Simulation summary

PET-MAD-S 1.6 (machine-learned potential) gives ordered Sn₀.₁Si₀.₉ in No. 160 an atomic volume of 21.5 Å^3/atom.